film of hexagonal LaSeF (0001) on orthorhombic SrV₂O₆ (100); r2SCAN+rVV10; work of separation: 0.534 J/m²; shortest distance across: 2.36 Å; interface dipole: -0.785 eV
film of hexagonal MoC (101̄0) on fcc Cu (100); r2SCAN+rVV10; work of separation: 3.61 J/m²; shortest distance across: 1.90 Å; contact potential: 0.896 eV
2L-WCu₂Te₄; r2SCAN+rVV10 (remark: this method failed a lab check: work of separation); work of separation: 0.358 J/m²
film of bct In (101) on tetragonal Sn (100), lattice match 4; r2SCAN+rVV10; work of separation: 1.06 J/m²; shortest distance across: 3.02 Å; contact potential: -0.0528 eV
film of face-centered cubic Ag (100) on orthorhombic CrB (010); r2SCAN+rVV10; work of separation: 3.41 J/m²; shortest distance across: 2.50 Å; contact potential: 0.0399 eV
I4/mmm Tb2O2Te(101) on P63/mmc MoSe2(0001), fit 2; r2SCAN+rVV10; work of separation: 0.524 J/m²; shortest distance across: 3.06 Å; interface dipole: -1.03 eV
Au (111)/LaOBr (001); r2SCAN+rVV10 (remark: this method failed a lab check: a work of adhesion's change between two substrates); work of separation: 0.380 J/m²; work of adhesion (at most twice the metal's surface energy): 0.383 J/m²; contact angle: 133 degrees
Fm-3m SrSe(100) on Pnna GeAsSe(001); r2SCAN+rVV10; work of separation: 0.315 J/m²; shortest distance across: 3.35 Å; interface dipole: -0.402 eV
film of tetragonal GeO₂ (100) on hexagonal BaAgP (101̄0); r2SCAN+rVV10; work of separation: 0.741 J/m²; shortest distance across: 2.34 Å; interface dipole: 2.22 eV
film of B2 YbIn (110) on α-W (110); r2SCAN+rVV10; work of separation: 2.92 J/m²; shortest distance across: 2.80 Å; contact potential: -1.28 eV
film of trigonal SrZn₂As₂ (0001) on monoclinic TaON (100); r2SCAN+rVV10; work of separation: 0.608 J/m²; shortest distance across: 1.99 Å; interface dipole: -0.260 eV
film of monoclinic InTaO₄ (010) on brownmillerite Ca₂Al₂O₅ (010); r2SCAN+rVV10; work of separation: 1.96 J/m²; shortest distance across: 1.85 Å; interface dipole: -0.289 eV
film of CsCl-type VTc (100) on hexagonal Ru (101̄0), lattice match 2; r2SCAN+rVV10; work of separation: 5.76 J/m²; shortest distance across: 2.17 Å; contact potential: -0.839 eV
film of α-Al (111) on tetragonal Nb₃Si₂ (111), lattice match 3; r2SCAN+rVV10; work of separation: 3.39 J/m²; shortest distance across: 2.51 Å; contact potential: 0.144 eV
film of face-centered cubic Au (111) on cubic ZrMo₂ (110); r2SCAN+rVV10; work of separation: 4.00 J/m²; shortest distance across: 2.70 Å; contact potential: 1.29 eV
film of cubic CoSi₂ (110) on orthorhombic Sb₂S₃ (101); r2SCAN+rVV10 (remark: this method failed a lab check: work of separation); work of separation: 1.42 J/m²
R-3m Ba3Nb2O8(0001) on F-43m SiC(111)A, fit 2; r2SCAN+rVV10; work of separation: 2.64 J/m²; shortest distance across: 1.72 Å; interface dipole: -3.77 eV
film of face-centered cubic Au (111) on γ-Sr₂GeSe₄ (010), lattice match 3; r2SCAN+rVV10 (remark: this method failed a lab check: work of separation); work of separation: 0.688 J/m²
Im-3m Li(110) on P6222 TaGe2(10-10), fit 2; r2SCAN+rVV10; work of separation: 2.32 J/m²; shortest distance across: 2.51 Å; contact potential: -1.38 eV
film of B1 LiF (100) on cubic Ge (110), lattice match 4; r2SCAN+rVV10; work of separation: 0.207 J/m²; shortest distance across: 3.02 Å; interface dipole: -0.243 eV
film of orthorhombic ZrSi (001) on tetragonal Pt₂Si (101); r2SCAN+rVV10; work of separation: 3.26 J/m²; shortest distance across: 2.32 Å; contact potential: -1.39 eV
film of orthorhombic ZrSi (111) on cubic ZrO₂ (111); r2SCAN+rVV10 (remark: this method failed a lab check: work of separation); work of separation: 1.18 J/m²
Pm-3m CoAl(110) on P4/mmm MnIr(110); r2SCAN+rVV10; work of separation: 4.86 J/m²; shortest distance across: 2.34 Å; contact potential: 0.114 eV
film of hexagonal Mo₂GaC (0001) on cubic LaAlO₃ (110); r2SCAN+rVV10 (remark: this method failed a lab check: work of separation); work of separation: 2.07 J/m²